{"formula": "one Br atom on free-standing monolayer h-BN with a single B vacancy", "case": "where it lands", "xc": "HSE06-D3(BJ) on r²SCAN+rVV10 geometries", "size of the largest atomic moment that opposes the main one (in its PAW sphere) [μB]": 0.61, "size of the largest atomic moment (in its PAW sphere) [μB]": 0.62, "calculated gap between the filled and empty levels at Γ (in a periodic sheet of 71 atoms) [eV]": 2.72}
{"formula": "Ti substituting for Si at the Σ11 (113)[1-10] symmetric tilt grain boundary in fluorite CoSi2", "case": "2.13 solute atoms per nm²", "xc": "LAK + Landauer transport", "remark": "the same calculation in r2SCAN missed its lab check on pure metals' clean boundaries; may not be converged", "specific resistance added to the clean boundary's [fΩ m²]": 0.72, "specific resistance [fΩ m²]": 2.79, "mean electron reflection probability [%]": 68.9, "Landauer conductance per area [×10¹⁵ S/m²]": 0.2474}